At the rVV10 level, Zr₂SnPtS₈ [P3m1, #156] (remark: doubtful: two programs disagree under rVV10) shows an orientationally averaged effective hole mass (harmonic average) of 1.733 m₀.
At the r2SCAN level, magnesium selenide [R3m, #160] shows an arithmetic mean of the Voigt and Reuss shear moduli of 17.85 GPa, a Hill Young's modulus E_H of 47.89 GPa, a relative energy vs. the sphalerite-type polymorph of -3.23 meV per atom, an isotropic Poisson ratio (VRH) of 0.342 and a speed of sound (longitudinal, polycrystalline) of 4.759 km s⁻¹.